Computed values

Ir3La2Ge in R-3m by HSE (remark: without LO-TO splitting) → top zone-centre optical mode 221 1/cm